DFT results

compound  space group  system  theory  remark  result
monoclinic Te1 Tl1  C2/c  substitutional cadmium on the thallium site, 1 out of 16  LDA  doubtful  average DOS within approximately ±0.4 eV of the Fermi level 0.231 states/eV per atom
tetragonal Fe5 Mn1 Ni4  P4/mmm  -  PBEsol  -  average DOS within approximately ±0.4 eV of the Fermi level 1.061 states/eV per atom; spin polarization P close to the Fermi level 5.74 %; max. atomic spin moment m_s 2.471 Bohr magnetons
Nb3Cr  Fm-3m  -  TM  -  average DOS within approximately ±0.4 eV of the Fermi level 1.293 states/eV per atom
orthorhombic Pd3 Ru3 Ta2  Pmmm  -  optPBE-vdW  -  average DOS within approximately ±0.4 eV of the Fermi level 0.776 states/eV per atom
RuB2  Pmmn  W substituting for Ru, 1 in 8  r²SCAN  -  average DOS within approximately ±0.4 eV of the Fermi level 0.190 states/eV per atom
alpha-Sn  Fd3̄m  substitutional lutetium dopant, 1 out of 32  PBEsol  -  average DOS within approximately ±0.4 eV of the Fermi level 0.215 states/eV per atom
tetragonal Ir1 Nb2 Rh1  P4/mmm  -  HSE03  -  average DOS within approximately ±0.4 eV of the Fermi level 0.712 states/eV per atom
MoRh2  Pnma  Pt substituting for Rh (site 1 of 2), 1 in 16  PBEsol  -  average DOS within approximately ±0.4 eV of the Fermi level 0.697 states/eV per atom
orthorhombic Cu1 Ge2 Ni5  Pbam  substitutional silicon on the germanium site, 1 out of 8  PBEsol  -  average DOS within approximately ±0.4 eV of the Fermi level 0.499 states/eV per atom
hexagonal C2 Hf1 Ta3  P6₃/mmc  neutral tantalum vacancy (6-fold site), 48 atoms per supercell  r2SCAN+SOC  -  average DOS within approximately ±0.4 eV of the Fermi level 0.584 states/eV per atom
MgFeC2O6  R-3  -  r2SCAN+rVV10  -  average DOS within approximately ±0.4 eV of the Fermi level 0.277 states/eV per atom; spin polarization P close to the Fermi level -100 %; max. atomic spin moment m_s 3.589 Bohr magnetons
tetragonal Au1 Y3 Zn2  P4/mmm  -  PBEsol  -  average DOS within approximately ±0.4 eV of the Fermi level 0.788 states/eV per atom
monoclinic Ge1 S5 Sc6  C2/m  -  LDA  -  average DOS within approximately ±0.4 eV of the Fermi level 0.460 states/eV per atom
tetragonal Cu3 Zn1  I4/mmm  -  HSE06  -  average DOS within approximately ±0.4 eV of the Fermi level 0.226 states/eV per atom
tetragonal Ca5 Mg4 Y1  P4/mmm  neutral calcium vacancy (site 3 of 3), 40 atoms per supercell  r²SCAN  -  average DOS within approximately ±0.4 eV of the Fermi level 1.018 states/eV per atom
rhombohedral Cu3 Pt4  R3  -  PBEsol  -  average DOS within approximately ±0.4 eV of the Fermi level 0.797 states/eV per atom